crystal	case	method	remark	result
glassy P-doped SiO<sub>2</sub> (5 cation % P)	-	r2SCAN+rVV10	a learned potential made the glass; this method failed its lab check; its conductivities tend to be low	κ<sub>AF</sub>(100 K) 0.444 W/(m·K); κ<sub>AF</sub>(150 K) 0.619 W/(m·K); κ<sub>AF</sub>(200 K) 0.741 W/(m·K); κ<sub>AF</sub>(250 K) 0.830 W/(m·K); κ<sub>AF</sub>(400 K) 0.991 W/(m·K); κ<sub>AF</sub>(500 K) 1.05 W/(m·K)
glassy WO<sub>3</sub>	Cl<sub>O</sub>, site average	HSE06	this method failed its lab check; a learned potential made the glass; only 1 of 6 sites gave a value	effective Hubbard U in charge state 0 0.72 eV
glassy InGaZnO<sub>4</sub>	H<sub>i</sub>, site average	HSE06	this method missed its lab check; a learned potential made the glass; only 1 of 12 sites gave a value	E<sub>t</sub> − E<sub>V</sub>, vertical transition 0 → +1 2.11 eV; E<sub>C</sub> − E<sub>t</sub>, vertical transition 0 → +1 0.67 eV
glassy Si/Ta-doped HfO<sub>2</sub> (10 cation % Si and 5 cation % Ta)	-	r2SCAN with HSE06's shift	a learned potential made the glass	computed Tauc optical gap 5.335 eV; index of refraction at 633 nm 2.079